DFT results

Zr3PtPdNiSi3 in P-62m
functional: r2SCAN
mean atomic volume: 16 A^3/atom

In5GaP2As4 in #99, under 4.5 GPa pressure
functional: r2SCAN
mean atomic volume: 21 A^3/atom

W4IrPtNi2Al8 in #42
functional: MACE-MPA-0 (machine-learned potential)
remark: doubtful: it relaxed to a cell whose proportions differ from the given one's by over 8%
mean atomic volume: 14 A^3/atom

MoTaS4 in #187
functional: r2SCAN+rVV10
mean atomic volume: 19 A^3/atom

Sr2ZnGa in #160
functional: PET-OMat-S (machine-learned potential)
mean atomic volume: 35 A^3/atom

YZnSn in #194
functional: HSE06
mean atomic volume: 22 A^3/atom

Sn2HgSeTe2 in I4/mmm
functional: PBEsol
mean atomic volume: 28 A^3/atom

ordered Cu2GeSe0.5S0.5Te2 in #8
functional: HSE06
mean atomic volume: 25 A^3/atom